At the DFT (PBEsol) level, K₆ZnS₄ (space group P6₃mc) (-0.75% uniaxial strain along [11-20]) shows an effective mass of electrons of 0.35 mₑ.